r2SCAN+rVV10 predicts that RuAlO4 in C2/m, no. 12 has a density of 5.51 g cm⁻³, an E_hull (compound itself excluded from the hull) of 26 meV atom⁻¹ and a cohesive energy of the solid of 5.65 eV atom⁻¹.
r2SCANh predicts that NbFe9O16 in P3m1, no. 156 has a theoretical band gap Eg of 2.05 eV.
r2SCAN+rVV10 predicts that IrTl2Cs2O4 in C2/m, no. 12 has a maximum local magnetic moment of 1.13 μB, a saturation magnetisation μ_0M_s of 0.00 T and an E(lowest non-FM order) − E(FM) of -25 meV per magnetic atom.
DFT-r2SCAN predicts that Nd2O3 in Pmmn, no. 59 (remark: 4f moments left out) has a net magnetic moment μ of 0.00 μ_B/atom.